DFT results

| Formula | Case | Method | Remark | Result |
|---|---|---|---|---|
| one Cl-for-Si substitution 3.0 Å deep in NiSi2(111) with Si termination | - | rev-vdW-DF2 | - | Δz of Cl from the topmost clean-surface atoms (positive outward) -3.36 Å; off-centre displacement of the chlorine atom 0.33 Å; shortest Cl–Ni distance 2.36 Å; shortest Cl–Si distance 2.66 Å; net Bader charge of Cl -0.54 e; largest host-lattice atomic displacement u_max 0.19 Å |
| Rh(110) slab with a single Cl-for-Rh substitution at 1.2 Å depth | relaxed Cl position: off-site | rev-vdW-DF2 | - | Δz of Cl from the topmost clean-surface atoms (positive outward) 1.02 Å; off-centre displacement of the chlorine atom 2.22 Å; shortest Cl–Rh distance 2.52 Å; net Bader charge of Cl -0.43 e; largest host-lattice atomic displacement u_max 0.05 Å |
| Cl substituting for one Ir atom at a depth of 3.5 Å in Si-terminated IrSi(011) | shortest axis b, longest axis c, chlorine relaxes out of the lattice site | rev-vdW-DF2 | a whole plane shifted sideways, so it may depend on the slab's size | Δz of Cl from the topmost clean-surface atoms (positive outward) -3.62 Å; off-centre displacement of the chlorine atom 0.91 Å; shortest Cl–Ir distance 2.30 Å; shortest Cl–Si distance 2.32 Å; net Bader charge of Cl -0.68 e; largest host-lattice atomic displacement u_max 0.75 Å |
| chlorine replacing one tantalum atom 3.3 Å below the nitrogen-terminated (10-11) face of ε-phase TaN | - | rev-vdW-DF2 | - | Δz of Cl from the topmost clean-surface atoms (positive outward) -2.65 Å; off-centre displacement of the chlorine atom 0.78 Å; shortest Cl–Ta distance 2.28 Å; shortest Cl–N distance 2.41 Å; net Bader charge of Cl -0.51 e; largest host-lattice atomic displacement u_max 0.33 Å |
| Pt(111) slab with a single Cl-for-Pt substitution at 4.6 Å depth | - | rev-vdW-DF2 | - | Δz of Cl from the topmost clean-surface atoms (positive outward) -4.30 Å; off-centre displacement of the chlorine atom 0.56 Å; shortest Cl–Pt distance 2.41 Å; net Bader charge of Cl -0.19 e; largest host-lattice atomic displacement u_max 0.21 Å |
| one Cl atom replacing one Al atom 4.7 Å under the Al-terminated (001) face of theta-phase CuAl2 | - | rev-vdW-DF2 | - | Δz of Cl from the topmost clean-surface atoms (positive outward) -4.20 Å; off-centre displacement of the chlorine atom 0.78 Å; shortest Cl–Al distance 2.39 Å; shortest Cl–Cu distance 2.77 Å; net Bader charge of Cl -0.95 e; largest host-lattice atomic displacement u_max 0.25 Å |
| Cl in place of one Si atom 4.2 Å below the Si-terminated TaSi2(10-12) surface | - | rev-vdW-DF2 | - | Δz of Cl from the topmost clean-surface atoms (positive outward) -4.16 Å; off-centre displacement of the chlorine atom 0.08 Å; shortest Cl–Ta distance 2.50 Å; shortest Cl–Si distance 2.73 Å; net Bader charge of Cl -0.76 e; largest host-lattice atomic displacement u_max 0.23 Å |
| Cl in place of one Si atom in the top plane of the Si-terminated hexagonal MoSi2(10-11) surface | relaxed Cl position: off-site | rev-vdW-DF2 | metastable, as the impurity lies lower away from the site | Δz of Cl from the topmost clean-surface atoms (positive outward) 1.02 Å; off-centre displacement of the chlorine atom 2.18 Å; shortest Cl–Si distance 2.23 Å; shortest Cl–Mo distance 2.60 Å; net Bader charge of Cl -0.66 e; largest host-lattice atomic displacement u_max 0.20 Å |
| Cl in place of one Zr atom 1.1 Å below the Si-terminated ZrSi2(021) surface | axes c < a < b, Cl relaxes off the site | rev-vdW-DF2 | metastable, as the impurity lies over 1 eV lower away from the site | Δz of Cl from the topmost clean-surface atoms (positive outward) -2.37 Å; off-centre displacement of the chlorine atom 1.29 Å; shortest Cl–Si distance 2.13 Å; net Bader charge of Cl -0.85 e; largest host-lattice atomic displacement u_max 0.57 Å |